Calculated properties

1. Ag3FO4S (P-43m): TM computed bandgap 0.66 eV
2. Mg2Zn3Te5 (Imm2): r²SCAN formation energy per atom -0.75 eV atom⁻¹
3. Mg3Zn3Se5Te (P3m1): PBEsol effective mass of electrons 0.13 mₑ
4. Br2Cl2Li2Zn (Cmm2): PBEsol (remark: doubtful) hole conductivity effective mass (directional harmonic mean) 1.093 mₑ
5. Au2Al2SSe3 (C2): r2SCAN+D3(BJ)-ATM ⟨ε∞⟩ 6.713, orientationally averaged refractive index in the long-wavelength limit 2.591
6. Al4As3P (R3m), +1% biaxial strain in the (0001) plane: PET-OMAD-S (machine-learned potential) directionally averaged lattice thermal conductivity κL at room temperature 41.23 W/m·K, κL perpendicular to c at room temperature 46.41 W/m·K, direction-averaged lattice contribution to the thermal conductivity at room temperature with every element isotopically pure 41.23 W/m·K
7. Al2B3N5 (Imm2), +1% biaxial strain in the (001) plane: r²SCAN (remark: without LO-TO splitting) highest phonon wavenumber at q = 0 (without LO–TO splitting) 1060 cm^-1
8. Cd2HgSSe3Zn (Pmm2): PBEsol (remark: without LO-TO splitting) highest phonon wavenumber at q = 0 (without LO–TO splitting) 266 cm^-1